DFT results

F on the N sublattice in amorphous HfO₂/amorphous SiO₂ between TiN(001) electrodes with 1.7 excess O per square nanometre, in the electrode's outer plane at interface 1 (with the amorphous HfO2), at a site bonded to 5 Ti, 8.6×10¹³ per cm² / LAK (remark: one site in one model) / QTAIM atomic charge of F -0.87 e
InAl₃As₄ in No. 215, substitutional fluorine impurity at the arsenic site (FAs), alloy with an ordered atomic arrangement / DFT (r2SCAN) / fluorine Bader net charge at a total defect charge of +2 -0.97 e / fluorine Bader net charge at a total defect charge of 0 -1.00 e / fluorine Bader net charge at a total defect charge of -1 -1.01 e / fluorine Bader net charge at a total defect charge of -2 -0.95 e
HfZrO₄ in No. 4, fluorine interstitial defect (Fᵢ), alloy with an ordered atomic arrangement / DFT (r2SCAN) (remark: the guest may have taken a host atom's site; this charge state isn't settled) / fluorine Bader net charge at a total defect charge of +3 -0.81 e
ferroelectric LiNbO₃, fluorine interstitial defect (Fᵢ) / DFT (r2SCAN) (remark: this charge state isn't settled) / fluorine Bader net charge at a total defect charge of +7 -0.77 e / fluorine Bader net charge at a total defect charge of +6 -0.78 e / fluorine Bader net charge at a total defect charge of +4 -0.78 e / fluorine Bader net charge at a total defect charge of -1 -0.77 e / fluorine Bader net charge at a total defect charge of -2 -0.77 e